Simulation summary

Q: What does DFT-PBE give for Pa3Ir [Pm-3m, #221]?
A: The formation energy is -0.06 eV/atom.

Q: What does VASP (PBE, half hole) give for the H2N–Si–O–Si–NH2 dimer under +1.5% strain?
A: The Si 2p shift of the right atom is 1.60 eV.

Task: estimate the DFT-r2SCAN result for C15 HfW2.
Answer: density 16.61 g/cm³, energy above competing phases -166 meV/atom, cohesive energy 7.60 eV/atom and states at Fermi level 0.36 per eV per atom
Experiment gives it a density of 16.8 g/cm³ (approximate).

Task: estimate the r²SCAN+rVV10 result for Tl2Cu2SiSe4 [Ibam, #72].
Answer: theoretical band gap 0.61 eV

Q: What does r²SCAN+rVV10 give for Be(OH)2 [P-4m2]?
A: The formation energy is -1.73 eV/atom.
Experiment gives Be(OH)2 (α) a formation enthalpy of -902.5 kJ/mol (298.15 K).

Task: estimate the learned potential, on a structure that it relaxed and DFT didn't result for the (1 0 1) surface of RhPtGe2 [Pmn2_1, #31].
Answer: adsorption energy of H by a learned potential, on a structure that it relaxed and DFT didn't -0.26 eV, adsorption energy of CH3 by a learned potential, on a structure that it relaxed and DFT didn't -0.03 eV and adsorption energy of H less that of CH3 by a learned potential, on a structure that it relaxed and DFT didn't -0.24 eV

Q: What does DD-r²SCANH give for LiSi5BO12 [P1, #1]?
A: The excess of the least direct gap over the band gap by DD-r2SCANH is 0.00 eV.

Task: estimate the DFT-r2SCAN result for CaBi2ZrO6 [P21/c].
Answer: formation energy -2.40 eV/atom

Task: estimate the VASP (PBEsol with hybrid band edges) result for (P, S)-codoped ZnTe (10^18.9 and 10^17.5 cm⁻³, respectively) grown at 900 °C and an anion share of 0.5.
Answer: log10 of the holes per cm³ 18.90, log10 of the compensating charge per cm³ 16.27 and supersaturation -0.0106 eV

Q: What does DFT-r2SCAN give for Mg2Zr4C5 [P-3m1, #164]?
A: The net magnetic moment is 0.00 μB/atom.

Q: What does DFT-r2SCAN give for MoB2P4 [P3m1, #156]?
A: The volume is 13.6 Å³/atom.

Q: What does DFT-PBE give for BaSi2 [Cmmm]?
A: The net magnetic moment is 0.00 μB/atom.